SrCuS2O6 (space group P21/m) / DFT (r2SCAN) / net magnetic moment μ 0.0 μB/atom
Sr₃SnOSe₄ (space group Pmc2₁, #26) / DFT (r2SCAN) / net magnetic moment μ 0.0 μB/atom
Mg₃SbP (space group C2/m, #12) / HSE06+D3 / net magnetic moment μ 0.0 μB/atom
Lu₃GaC (space group Pm3̄m, #221) / DFT (r2SCAN) / net magnetic moment μ 0.0 μB/atom
MgZn₃S₄ (space group C2, #5) / DFT-PBEsol / net magnetic moment μ 0.0 μB/atom
SrZn2MoN4 (space group I-42d) / DFT (r2SCAN) / net magnetic moment μ 0.0 μB/atom
AgCdTeI (space group P3m1, #156) / r²SCAN+rVV10 / net magnetic moment μ 0.0 μB/atom
Sr₂CaSe (space group P4/nmm, #129) / DFT-PBEsol / net magnetic moment μ 0.1 μB/atom
CuBi (space group P3̄, #147) / optB86b-vdW / net magnetic moment μ 0.0 μB/atom
SrLa₃SbSe₄ (space group P2/m, #10) / DFT (r2SCAN) / net magnetic moment μ 0.0 μB/atom
PdHgSn (space group F-43m) / DFT (r2SCAN) / net magnetic moment μ 0.0 μB/atom
Ge₂SiP₄ (space group R3̄, #148) / r²SCAN+rVV10 / net magnetic moment μ 0.0 μB/atom
Cu₂MnIn₂V₄O₁₆ (space group C2/m, #12) / r²SCAN+U (remark: the magnetic order is undecided) / net magnetic moment μ 0.1 μB/atom
NbVO₄F₂ (space group P3₂21, #154) / r²SCAN+rVV10 / net magnetic moment μ 0.0 μB/atom
Y₂ZnRuO₆ (space group P2₁/m, #11) / DFT (r2SCAN) (remark: the magnetic order is undecided) / net magnetic moment μ 0.0 μB/atom
Ti3CrC4 (space group Pm-3m) / DFT (r2SCAN) / net magnetic moment μ 0.0 μB/atom
Sc₉B (space group R3̄m, #166) / DFT (r2SCAN) (remark: the magnetic order is undecided) / net magnetic moment μ 0.0 μB/atom
Rb₃SiTe₃ (space group C2/m, #12) / DFT (r2SCAN) / net magnetic moment μ 0.0 μB/atom
MgTa2Mn (space group P4/mmm) / DFT (r2SCAN) / net magnetic moment μ 0.0 μB/atom
ScAgC (space group C2/m, #12) / DFT (r2SCAN) / net magnetic moment μ 0.0 μB/atom
PbSnPo₂ (space group R3̄m, #166) / r²SCAN+rVV10 / net magnetic moment μ 0.0 μB/atom
Mg₅CrAs₄ (space group R3m, #160) / r²SCAN+rVV10 / net magnetic moment μ 0.0 μB/atom
LaFe2Si2 (space group I4/mmm) / DFT-PBEsol / net magnetic moment μ 0.0 μB/atom
AuRuO2 (space group P-421m) / DFT (r2SCAN) / net magnetic moment μ 0.0 μB/atom
MgMoO₃ (space group Pnma, #62) / r²SCAN+U / net magnetic moment μ 0.0 μB/atom
In₃O₅ (space group P1, #1) / DFT (r2SCAN) (remark: the magnetic order is undecided) / net magnetic moment μ 0.0 μB/atom
Ba3Sc4O9 (space group P63/m) / hybrid DFT (HSE06) / net magnetic moment μ 0.0 μB/atom
GeSb₂Se₅ (space group P2₁/m, #11) / HSE06+D3 / net magnetic moment μ 0.0 μB/atom
Cs4Mn3(AsF6)F9 (space group Cmcm) / r²SCAN+U / net magnetic moment μ 0.0 μB/atom
CsRbAg₂(NO₃)₂F₂ (space group P6̄m2, #187) / DFT (r2SCAN) / net magnetic moment μ 0.0 μB/atom
NiAl₂O₃(O₂) (space group P2₁/c, #14) / r²SCAN+U / net magnetic moment μ 0.0 μB/atom
Co₄Ni₇PdH (space group P4/mmm, #123) / DFT (r2SCAN) / net magnetic moment μ 0.9 μB/atom